Computed values

With DFT-PBEsol, we obtain for CsAlS2 (C2/c, #15) (+0.8% uniaxial strain parallel to [010]) (remark: without LO-TO splitting) a highest Γ-point phonon frequency of 518 cm⁻¹.
With vdW-DF2, we obtain for Ba2LuPO6 (Fm-3m, #225) a calculated direct band gap of 3.478 eV.
Calculations on Ti4NiPd (P4/mmm, #123) with HSE03 yield a DOS within ~0.4 eV of EF of 0.616 states/eV per atom.
With r2SCAN-L, we obtain for SrGeP2 (I-42d) a cell volume per atom of 24.2 A^3/atom.
Calculations on Cu2HfSe3 (C2/m, #12) with HISS+SOC yield a calculated direct band gap of 1.762 eV.
Calculations on ordered Ba0.5Sr0.5SeO4 (R-3, #148) with r2SCAN+D3(BJ) yield a hole effective mass (harmonic mean over directions) of 2.795 m_0.
With HISS, we obtain for ZrRuPdGa (F-43m, #216) a cell volume per atom of 15.7 A^3/atom.
With DFT-HSE06, we obtain for TiMo2GaC2 (P63/mmc, #194) a DOS within ~0.4 eV of EF of 0.328 states/eV per atom.
With MGGAC, we obtain for Cs3WO3F3 (R3, #146) (remark: doubtful) an electron effective mass of 4.06 m_0.
Calculations on ZnAl2SnSb4 (I-42m, #121) with DFT-r2SCAN (remark: doubtful) yield an electron effective mass of 0.30 m_0.
Calculations on Ti4PtAg (Cmmm, #65) with r2SCAN+rVV10 yield a formation energy per atom of -0.38 eV atom⁻¹.
Calculations on ordered Rb0.5Na0.5HI2 (I222, #23) with DFT-HSE06 yield a calculated direct band gap of 4.579 eV, a hole effective mass (harmonic mean over directions) of 0.869 m_0, a VRH shear modulus G of 2.74 GPa, a Young's modulus (Voigt–Reuss–Hill average) of 7.28 GPa, a νH of 0.329 and a polycrystalline P-wave velocity of 1.775 km s⁻¹.